Simulation summary

1. F/SiO2(101) (α-cristobalite, F coverage 4.9 nm⁻²), one impact of a neutral 50 eV Ar atom, projectile launched perpendicular to the surface, aimed to miss fluorine at height 0.9 Å by 0.67 Å and silicon at depth 0.6 Å by 1.21 Å, 0 K substrate, negative depths lie above the highest host atom: r²SCAN molecular dynamics (remark: one trajectory, not a mean) instantaneous separation r between the projectile and its nearest neighbour at 0.8 fs 3.24 angstrom, instantaneous separation r between the projectile and its nearest neighbour at 5 fs 2.60 angstrom, instantaneous separation r between the projectile and its nearest neighbour at 9.2 fs 1.99 angstrom, instantaneous separation r between the projectile and its nearest neighbour at 13.4 fs 1.51 angstrom, instantaneous separation r between the projectile and its nearest neighbour at 16.1 fs 1.40 angstrom, instantaneous separation r between the projectile and its nearest neighbour at 19.2 fs 1.53 angstrom
2. perovskite SrZrO3 with 2 substitutional Na_Sr and 1 V_O in 8 formula units, min-energy config. found, stress = 0, SG Pm, axes apc ≤ bpc ≤ cpc: PBEsol (remark: not checked against measurements; includes local shifts around the defects) mean Zr polar displacement along the a axis 0.026 angstrom, average polar shift of Zr in the b direction 0.014 angstrom, mean Zr polar displacement ⟨uc⟩ 0.000 angstrom
3. molecular H2 trapped interstitially in an amorphous In/Ga/Zn oxide, In:Ga:Zn = 2:2:1, averaged over sites bordering voids: r²SCAN + transition-state theory (remark: a learned potential made the glass; not checked against measurements) log10 of the lowest-energy-barrier H2 hop rate per second at 100 °C (charge 0) 4.0, log10 of the lowest-energy-barrier H2 hop rate per second at 250 °C (charge 0) 6.5, log10 of the lowest-energy-barrier H2 hop rate per second at 400 °C (charge 0) 7.8
4. a-Si:H with C_H = 10 at.% (simulation cell: H12Si108), reaction Si-Si + HCl → Si-Cl + H-Si of one molecule with one Si-Si bond, one Si–Si bond (2.29 Å) chosen for a low-lying TS, with 4 Si around the attacked atom and 4 Si around the leaving atom, whose other bonds lie at 62°, 111° and 138° to it: transition-state theory on r²SCAN+rVV10 (remark: not checked against measurements; a learned potential made the glass; some cells of the glass have a lower form; the attacked bond doesn't fully break; no tunnelling or back reaction) lg r at 400 °C (reaction frequency r per bond in s⁻¹, gas uptake equilibrated at 1 bar) 6.7, lg r at 900 °C (reaction frequency r per bond in s⁻¹, gas uptake equilibrated at 1 bar) 6.6
5. hydroxylated monoclinic HfO2(-111), with 2.3 terminal OH and 2.3 bridging OH per nm², surface Hf atom (bonded to 6 O, and to N of the adsorbate; 1.8 Å below the adsorbate-free surface's top heavy atom) beside intact adsorbed SiH3(NEt2), coverage 0.76 per nm²: PBEsol ΔSCF on r²SCAN+rVV10 geometries (remark: its lab check passed, but had no case like this; its calibration, in a metal, may not carry over; less sure for a transition metal in a compound) Hf 4f7/2 core ionization energy (relative to the vacuum level of the surface with no adsorbate, calibrated using one experimental peak) 21.06 eV
6. rutile SnO2 (space group P42/mnm), Pt on Sn's site, net spin 1 μB at charge +1 and 0 μB at charge 0: HISS (remark: such barriers missed their lab check, and real ones can be far lower) classical barrier for electron capture at charge state +1 (configuration-coordinate diagram) 1.18 eV, activation barrier for capture of an electron at charge +1, Marcus model 1.43 eV, height of the crossing point above the initial-state minimum in the configuration coordinate diagram, hole capture at q = 0 0.04 eV, Marcus barrier for valence-band hole capture by the 0 charge state 0.03 eV
7. rhombohedral barium metatitanate (space group R3m, no. 160), Ca atom occupying a Ba lattice site (Ca_{Ba}): HSE06 (remark: the carriers may be the host's own; a charge may not be stable; a further charge may be stable) most positive stable charge 2 e
8. non-crystalline Al2O3 carrying 7.2 fluorine atoms per nm² of surface, surface O atom (bonded to 3 Al; 3.7 Å below the adsorbate-free surface's top heavy atom) beside intact adsorbed GaEt3, at a coverage of 0.90/nm²: r²SCAN on r²SCAN+rVV10 geometries (remark: one small patch, and a learned potential made the glass; the surface is metastable, as it has a lower form; a bond of the surface opens) ground-state QTAIM charge of O -1.66 e, Bader atomic charge q(O) in the core-hole final state, hole charge counted -0.95 e
9. bare Ir(111), C atom (bonded to N and 3 C) of intact adsorbed tBuNH2, coverage 0.98 per nm²: RPBE ΔSCF on r²SCAN+rVV10 geometries (remark: its lab check passed, but had no case like this) BE(C 1s) relative to the Fermi edge with single-line experimental calibration 286.13 eV
10. reaction Rh(hfac)(CO)2(g) + 5/2 H2(g) + 5 O2(g) → Rh(s) + 7 CO2(g) + 6 HF(g), hfac: hexafluoroacetylacetonate: ωB97M-V with measured sublimation enthalpies (remark: this method missed its lab check) ΔrH(298 K) -25.61 eV
11. Ge(100)-(2×1) with two H atoms per dimer, one at each end, adsorbed product of the step Ge-H* + Ta(NMe2)5 → Ge-Ta(NMe2)4* + HNMe2, at a coverage of 0.78/nm²: r²SCAN on r²SCAN+rVV10 geometries (remark: the product may have lower forms) ΔE_vac relative to the adsorbate-free surface -1.42 eV
12. SiH3Cl* → SiH2Cl* + H* step on IrSi(011) with Si termination, axes b < a < c, and 10.2 F per nm² preadsorbed, surface cell area 1.57 nm²: rev-vdW-DF2 (remark: this method missed its lab check on clean surfaces' barriers; the layer has a lower arrangement that the search missed; the saddle has no imaginary mode on a rigid slab; the surface itself rearranges; counts from the reactant's rearranged layer; the top may be too high, as its layer is in a higher form than the reactant's; the search may have missed a lower arrangement of the layer; may include a further rebuilding of the surface; any barrier to entering the layer is left out; DFT didn't follow the whole path) Ea,app (from the gas-phase reactant) -0.24 eV
13. reaction MoI4(g) + 8 SiH3Cl(g) → MoSi2(s) + 4 SiCl2(g) + 2 SiI2(g) + 12 H2(g): ωB97M(2) with measured sublimation enthalpies and rev-vdW-DF2's formation energy of the solid (remark: the same calculation in ωB97M-V missed its lab check) ΔrH(298 K) 4.70 eV
14. a-InZnO (In:Zn = 5:1), O atom (bonded to 2 In and 1 Zn at 1.85 to 2.04 Å), quenched structure 4, no defects: r2SCAN (remark: such values missed their lab check; a learned potential made the glass) electric quadrupole coupling constant C_Q of the O-17 nucleus 5.06 MHz, η (EFG) 0.18
15. missing O atom with 2 H atoms added, near the boundary of monoclinic HfO2(001) on amorphous SiO2, interface 1, 5.9 Å deep in the monoclinic HfO2: HISS (remark: one site in one model; a metastable level in HSE06; the passivant doesn't stay bonded at the defect; the same calculation in HSE06 missed its lab check) trap level Et(+4/+3) above EV of monoclinic HfO2 3.95 eV
16. activated complex through which Cl2 oxidatively adds to RhCl3 in the gas phase to yield RhCl5, on the S = 1 surface: ωB97X-D3(BJ) imaginary frequency magnitude 590 1/cm, total Hirshfeld charge of the reactant 1 fragment -0.20 e, fragment spin population of reactant 1 1.49
17. extra oxygen atom in an interstitial position near the boundary between HfO2 (amorphous) and WSe2 (monolayer), 0.1 Å into the monolayer WSe2 from interface 1, bonded to 1 Hf + 1 Se at charge 0, bonded to 3 Hf at charge -2, Fermi level at the VBM of monolayer WSe2, against O2 molecules: r²SCAN+rVV10 (remark: one site in one model; the defect moves or rebonds away from this site; not converged with the cell's size; its depth differs with its charge; not checked against measurements) E_form(q = -2) -1.90 eV
18. 4H-carborundum (space group P63mc, no. 186), F interstitial complexed with a vanadium atom occupying a Si lattice site, 4H polytype, charge -2, spin 1, on the hexagonal site of Si, about Cs symmetry, nucleus: V with 1 F at 1.92 Å and 4 C at 2.03 to 2.09 Å, part of the defect and with the most spin: r²SCAN on HSE06 geometries (remark: transition-metal guests' couplings missed their lab check; the orbital term is left out, and may be large) isotropic ⁵¹V hyperfine coupling constant -27.4 MHz, A_dip(⁵¹V) (A∥ = A_iso + 2A_dip) 7.60 MHz
19. zincblende GeSi (space group F-43m, no. 216), Ni atom occupying a Si lattice site (Ni_{Si}), an ordered alloy, charge -1, spin 1/2, about Cs symmetry, nucleus: Ge with 4 Si at 2.40 Å, 6.1 Å from the atom with the most spin, mean of 2 alike: HSE06 (remark: not the lowest state that a search found; not HSE06's ground state; the isotropic part lacks core polarization) isotropic ⁷³Ge hyperfine constant -7.35 MHz, uniaxial part (A∥ − A_iso)/2 of the Ge-73 hyperfine tensor -0.89 MHz
20. GeO2 on (001) germanium, O atom (bonded to 2 Ge at 1.74 to 1.76 Å with an angle of 151°; 3.0 Å from the defect's centre; 1.3 Å into the amorphous GeO2 from the interface) at an O vacancy (charge 0; 0.1 Å into the amorphous GeO2 from the interface) in a stack: HSE06 ΔSCF (remark: atoms' shifts narrowly missed their lab check; one small model of the interface) O 1s chemical shift relative to the same atom in the absence of the defect -0.49 eV
21. interstitial Si near the interface of HfO2/SiO2 on Si(001), 2.2 Å into the amorphous SiO2 from interface 2, the first interface of SiO2 with HfO2, bonded to 4 O at charge +2, bonded to 2 O at charge 0: HSE06 (remark: one site in one model; its depth differs with its charge; this method missed its lab check) a_iso (177Hf, atom with the most spin, q = +1) 78.8 MHz
22. wurtzite aluminium nitride, Zr-Y pair (Zr_{Al}–Y_{Al}), charge -1, spin 1, about Cs symmetry, nucleus: Al with 4 N at 1.88 to 1.90 Å, 5.41 Å from the atom with the most spin, mean of 2 alike: HSE06 (remark: sensitive to the k-mesh) ²⁷Al quadrupolar coupling constant 1.71 MHz, quadrupole asymmetry parameter 0.10, net spin within the atom's Voronoi cell 0.002 electrons, s contribution to the site's PAW-sphere spin magnetisation 0.001 electrons, p-orbital spin population in the atom's PAW sphere 0.001 electrons
23. orthorhombic (Pca2_1) Hf0.5Zr0.5O2(001) ferroelectric capacitor with O-terminated RuO2(100) electrodes at zero bias, 8 cation planes thick, ordered alloy, rutile RuO2 strained to fit the film, abrupt single-domain model, polarization counted from cubic fluorite, with 1/2 O added and 1/2 H added for each outermost cation at its top interface, polarized toward the top interface: TASK on r²SCAN+rVV10 geometries (remark: not checked against measurements; sensitive to spin) E⊥ in the film (normal to the film plane, negative if opposing P) 0.9 MV/cm
24. Zn2SnO4 (P4122) with H on 6.25% of the O sites (3.1×10²¹ cm⁻³), periodic array of neutral dopants, site beside 3 Zn and 1 Sn, at the undoped r2SCAN lattice, site symmetry 1, no spin-orbit coupling: r2SCAN (remark: not checked against measurements; its carriers are neither clearly free nor bound) VBM shift upon doping, with host-core alignment -0.042 eV, Bloch spectral weight of the VB edge 80 %, H contribution to the valence band maximum 0.0 %